DFT results

Calculations on the reaction Si-O + H2O → Si-OH + H-O of one molecule with one Si-O bond in amorphous SiO₂ (densified) (at the saddle point, for one site chosen for a low-lying TS (bond length 1.65 Å, attacked Si neighbors: 4 O, leaving O neighbors: 2 Si, Si–O–Si angle: 123°)) with r²SCAN+rVV10 (remark: the glass is a bond-switching model) yield an imaginary wavenumber with the rest of the glass held still of 872 cm-1, a distance from the attacked Si to the leaving O of 1.98 Å, a distance from the attacked Si to the molecule's O of 1.76 Å, a distance from the molecule's O to the transferred H of 1.17 Å and a distance from the leaving O to the transferred H of 1.25 Å.
Calculations on the reaction Si-C + CH3OH → Si-OCH3 + H-C of one molecule with one Si-C bond in amorphous hydrogenated silicon carbonitride (a-SiCN:H) containing 39 at.% hydrogen (Si₃₆N₂₂C₂₈H₅₄ model) (TS for breaking one 1.92 Å Si-C bond singled out for low TS energy, attacked Si center bearing 2 N and 2 C, outgoing C attached to 1 H and 3 Si with its other bonds 93°, 102° and 146° from the one that breaks) with r²SCAN+rVV10 (remark: the glass is a bond-switching model) yield an imaginary wavenumber with the rest of the glass held still of 871 cm-1, a distance from the attacked Si to the leaving C of 2.23 Å, a distance from the attacked Si to the molecule's O of 1.89 Å, a distance from the molecule's O to the transferred H of 1.10 Å and a distance from the leaving C to the transferred H of 1.48 Å.
Calculations on the reaction Si-O + HF → Si-F + H-O of one molecule with one Si-O bond in Si₂₇C₁₈O₄₅H₅₄ model of organosilicate glass (SiCOH) with a methyl-to-silicon ratio of 2:3 (saddle-point geometry for one typical bond, originally r(Si–O) = 1.61 Å, θ(Si–O–Si) = 145°, CN(attacked Si) = 4 O, CN(leaving O) = 2 Si) with r²SCAN+rVV10 (remark: the glass is a bond-switching model; the highest of 2 saddles) yield an imaginary wavenumber with the rest of the glass held still of 196 cm-1, a distance from the attacked Si to the leaving O of 1.79 Å, a distance from the attacked Si to the molecule's F of 1.93 Å, a distance from the molecule's F to the transferred H of 1.34 Å and a distance from the leaving O to the transferred H of 1.07 Å.
With r²SCAN+rVV10, we obtain for the reaction Si-O + NH3 → Si-NH2 + H-O of one molecule with one Si-O bond in P2O5-SiO2 glass with an atomic ratio Si:P of 8:1 (model composition Si₃₂P₄O₇₄) (at one 1.63 Å bond picked for a low transition state and for a low product, with the attacked Si bonded to 4 O, and the leaving O to 1 P and 1 Si at an angle of 155° to the bond, at the transition state) (remark: the glass is a bond-switching model; a higher saddle may lie on the way) an imaginary wavenumber with the rest of the glass held still of 82 cm-1, a distance from the attacked Si to the leaving O of 3.15 Å, a distance from the attacked Si to the molecule's N of 1.70 Å, a distance from the molecule's N to the transferred H of 1.69 Å and a distance from the leaving O to the transferred H of 1.01 Å.
With r²SCAN+rVV10, we obtain for the reaction Si-C + HF → Si-F + H-C of one molecule with one Si-C bond in amorphous SiC:H dielectric whose H atomic fraction is 42% (represented by Si₄₀C₄₄H₆₀) (at one 1.92 Å bond picked as typical, with the attacked Si bonded to 4 C, and the leaving C to 2 H and 2 Si at angles of 103°, 109° and 120° to the bond, at the transition state) (remark: the glass is a bond-switching model; the highest of 2 saddles) an imaginary wavenumber with the rest of the glass held still of 218 cm-1, a distance from the attacked Si to the leaving C of 2.91 Å, a distance from the attacked Si to the molecule's F of 2.34 Å, a distance from the molecule's F to the transferred H of 2.20 Å and a distance from the leaving C to the transferred H of 1.08 Å.